Formula & Space group & System & Method & Distance from the Ge atom to its nearest neighbour, P (charge +1) [Å] & Displacement of the Ge atom from the lattice site (charge +1) [Å] & Distance from the Ge atom to its nearest neighbour, P (charge 0) [Å] & Displacement of the Ge atom from the lattice site (charge 0) [Å] \\
\hline
Al$_3$InP$_4$ & P-43m & Ge on the In site ($\mathrm{Ge_{In}}$), alloy with ordered site occupancies & DFT-HSE06 & 2.36 & 0.02 & 2.43 & 0.01 \\